Calculated properties

trigonal MgAgCl₃ in P3̄1m, -1.2% biaxial strain parallel to (112̄0)
functional: r2SCAN meta-GGA
ΔE vs. the undeformed cell: 0.829 meV per atom
half-trace of the in-plane stress tensor (compression negative): -0.487 GPa

tetragonal Sc₂GaN₃ in I4/mmm, +2% biaxial strain parallel to (001)
functional: DFT (PBEsol)
ΔE vs. the undeformed cell: 9.344 meV per atom
half-trace of the in-plane stress tensor (compression negative): 6.668 GPa

tetragonal Fr₄Na₄Te₃Se in I4mm, ε_[110] = +2%, uniaxial
functional: r2SCAN meta-GGA
ΔE vs. the undeformed cell: 1.090 meV per atom
uniaxial stress (tension positive): 0.446 GPa

tetragonal Pd₂Cu₂InSn in I4mm, -0.8% biaxial strain parallel to (110)
functional: PET-OMAD-S (machine-learned potential)
ΔE vs. the undeformed cell: 1.361 meV per atom
half-trace of the in-plane stress tensor (compression negative): -1.566 GPa

tetragonal InBSb₂ in P4̄m2, ε_[100] = -1%, uniaxial
functional: HSE06 hybrid DFT
ΔE vs. the undeformed cell: 0.816 meV per atom
uniaxial stress (tension positive): -1.016 GPa

triclinic Ca₄AsP₁₁ in P1, +2% equibiaxial strain in (100), other strain components zero
functional: DFT (PBEsol)
ΔE vs. the undeformed cell: 4.666 meV per atom
half-trace of the in-plane stress tensor (compression negative): 1.696 GPa

cubic Cu₂O in Pn3̄m, +1.5% biaxial strain parallel to (111)
functional: DFT (PBEsol)
ΔE vs. the undeformed cell: 0.557 meV per atom
half-trace of the in-plane stress tensor (compression negative): 0.532 GPa

orthorhombic Mg₃ZnO₄ in Cmmm, +2% equibiaxial strain in (001), other strain components zero
functional: r2SCAN meta-GGA
ΔE vs. the undeformed cell: 9.340 meV per atom
half-trace of the in-plane stress tensor (compression negative): 7.939 GPa

orthorhombic Ba₄SeTe₃ in Cmmm, -1.6% biaxial strain parallel to (001)
functional: SevenNet-0 (machine-learned potential)
ΔE vs. the undeformed cell: 1.745 meV per atom
half-trace of the in-plane stress tensor (compression negative): -0.539 GPa

CoB in Pnma, +3% shear strain between [001] and [010]
functional: HSE06 hybrid DFT
ΔE vs. the undeformed cell: 5.057 meV per atom
tangential stress: 7.260 GPa

L12 TiPd₃, +0.75% biaxial strain parallel to (111)
functional: MEAM (force field)
ΔE vs. the undeformed cell: 1.457 meV per atom
half-trace of the in-plane stress tensor (compression negative): 2.046 GPa

monoclinic HfSn₂S₄Se₂ in Cm, -2.4% biaxial strain parallel to (001)
functional: r2SCAN+D3(BJ)
ΔE vs. the undeformed cell: 13.71 meV per atom
half-trace of the in-plane stress tensor (compression negative): -3.941 GPa

Si-III, ε_[111] = +2.4%, uniaxial
functional: GFN1-xTB (tight binding)
ΔE vs. the undeformed cell: 3.548 meV per atom
uniaxial stress (tension positive): 2.354 GPa

orthorhombic SrO₂ in Cmcm, ε_[001] = +1.5%, uniaxial
functional: r2SCAN meta-GGA
ΔE vs. the undeformed cell: 1.797 meV per atom
uniaxial stress (tension positive): 2.164 GPa

trigonal Al₃PAsSb in P3m1, +1.6% biaxial strain parallel to (112̄0)
functional: PET-OMat-S (machine-learned potential)
ΔE vs. the undeformed cell: 5.127 meV per atom
half-trace of the in-plane stress tensor (compression negative): 2.045 GPa

orthorhombic Al₃BP₃As in Pmm2, +1% biaxial strain parallel to (001)
functional: PET-OMat-S (machine-learned potential)
ΔE vs. the undeformed cell: 1.738 meV per atom
half-trace of the in-plane stress tensor (compression negative): 1.455 GPa

tetragonal LaYV₂O₈ in I4̄, -3% equibiaxial strain in (100), other strain components zero
functional: DFT (PBEsol)
ΔE vs. the undeformed cell: 23.67 meV per atom
half-trace of the in-plane stress tensor (compression negative): -10.91 GPa

Ta3NbCo4Ge4 in P-43m, +1% uniaxial strain along [110]
functional: r2SCAN+rVV10
ΔE vs. the undeformed cell: 1.366 meV per atom
uniaxial stress (tension positive): 2.911 GPa

tetragonal SrCu₂O₂ in I4₁/amd, ε_[001] = -1%, uniaxial
functional: rigid-ion Morse (force field)
remark: doubtful: it relaxed to a cell whose proportions differ from the given one's by over 8%
ΔE vs. the undeformed cell: 0.705 meV per atom
uniaxial stress (tension positive): -1.671 GPa

stannite Cu₂CdSnSe₄, -1.2% biaxial strain parallel to (100)
functional: DFT (PBEsol)
ΔE vs. the undeformed cell: 1.289 meV per atom
half-trace of the in-plane stress tensor (compression negative): -0.729 GPa

Ga2Se3 in I41md, +2.4% biaxial strain in the (001) plane, other dimensions held
functional: PBEsol+D3(BJ)
ΔE vs. the undeformed cell: 7.132 meV per atom
half-trace of the in-plane stress tensor (compression negative): 1.809 GPa

rhombohedral Cd₂Zn₂S₃Te in R3m, -1% biaxial strain parallel to (0001)
functional: Stillinger-Weber (force field)
ΔE vs. the undeformed cell: 2.650 meV per atom
half-trace of the in-plane stress tensor (compression negative): -1.754 GPa

blue gold (AuIn₂), ε_[111] = +1.6%, uniaxial
functional: PBEsol+SOC
remark: doubtful
ΔE vs. the undeformed cell: 0.763 meV per atom

rhombohedral InAl₅N₄As₂ in R3, +2.4% equibiaxial strain in (0001), other strain components zero
functional: DFT-LDA
ΔE vs. the undeformed cell: 15.29 meV per atom
half-trace of the in-plane stress tensor (compression negative): 6.299 GPa

ZnTe, -1.5% biaxial strain parallel to (001)
functional: DFT (PBEsol)
ΔE vs. the undeformed cell: 2.705 meV per atom
half-trace of the in-plane stress tensor (compression negative): -1.053 GPa

trigonal PbGe₈Si₃ in P3m1, +0.75% [11̄00]/[112̄0] shear strain
functional: DFT (PBEsol)
ΔE vs. the undeformed cell: 0.167 meV per atom
tangential stress: 0.294 GPa

CaO, ε_[110] = -3%, uniaxial
functional: DFT-LDA
ΔE vs. the undeformed cell: 8.210 meV per atom
uniaxial stress (tension positive): -6.650 GPa

orthorhombic SiC in I2₁2₁2₁, -1% biaxial strain parallel to (001)
functional: vdW-DF3-opt2
ΔE vs. the undeformed cell: 2.224 meV per atom
half-trace of the in-plane stress tensor (compression negative): -3.097 GPa

triclinic GePb₂Si₂C₄Sn in P1, +1% strain along the [001] axis, no transverse cell relaxation
functional: r2SCAN meta-GGA
ΔE vs. the undeformed cell: 1.269 meV per atom
uniaxial stress (tension positive): 2.481 GPa

rhombohedral Hg₄CdSeTe₄ in R3m, +2.4% [112̄0]/[0001] shear strain
functional: r2SCAN+rVV10
ΔE vs. the undeformed cell: 0.648 meV per atom
tangential stress: 0.261 GPa

rhombohedral Mg₇S₂Se₃Te₂ in R3m, +2% equibiaxial strain in (0001), other strain components zero
functional: MACE-MPA-0 (machine-learned potential)
ΔE vs. the undeformed cell: 7.327 meV per atom
half-trace of the in-plane stress tensor (compression negative): 2.019 GPa

Mg3TaN3 in Cmcm, -2% biaxial strain in the (100) plane
functional: r2SCAN+SOC
ΔE vs. the undeformed cell: 4.359 meV per atom
half-trace of the in-plane stress tensor (compression negative): -2.737 GPa